First-principles data

Within HSE06, RbFe₂AuCl₈ in P1̄ is found to have a size of the largest magnetic moment inside any iron atomic sphere of 3.91 μ_B and a size of the largest magnetic moment inside any chlorine atomic sphere of 0.16 μ_B.
AlRhO₄ in I4₁md was studied in HSE06, where its size of the largest magnetic moment inside any rhodium atomic sphere equals 0.81 μ_B and its size of the largest magnetic moment inside any oxygen atomic sphere equals 0.20 μ_B.
PbY2IrO8 in Cmmm was studied in HSE06, where its size of the largest magnetic moment inside any iridium atomic sphere equals 0.44 μ_B.
Within HSE06, Fe₂OF₃ in Imma is found to have a size of the largest magnetic moment inside any iron atomic sphere of 4.00 μ_B and a size of the largest magnetic moment inside any oxygen atomic sphere of 0.21 μ_B.
Within HSE06, MnGeF₆ in Fm3̄m is found to have a size of the largest magnetic moment inside any manganese atomic sphere of 4.29 μ_B.
CoFe₂Br₈ in C2/m was studied in HSE06, where its size of the largest magnetic moment inside any iron atomic sphere equals 3.89 μ_B, its size of the largest magnetic moment inside any cobalt atomic sphere equals 2.68 μ_B and its size of the largest magnetic moment inside any bromine atomic sphere equals 0.18 μ_B.
Rb₂NaNiBr₆ in R3̄m was studied in HSE06, where its size of the largest magnetic moment inside any nickel atomic sphere equals 1.49 μ_B.
Sr₂CrN₃ in Cmcm was studied in HSE06, where its size of the largest magnetic moment inside any chromium atomic sphere equals 0.42 μ_B.